Simulation summary

compound, space group, system, functional, remark, result, measured
ZrO2, -, "(010) film, about 8 Å thick", PBEsol, -, EA 1.59 eV, -
cadmium(II) telluride (CdTe), -, -, PW91, doubtful: it includes the strain energy of another functional's geometry, heat of formation -0.46 eV/atom, formation enthalpy = -92.47 kJ/mol
MgZnF4, Cmmm, -, PBE, -, heat of formation -2.91 eV/atom, -
NiPtTe₂, "P-3m1, #164", -, PBE, -, mean atomic volume 20.4 Å3/atom, -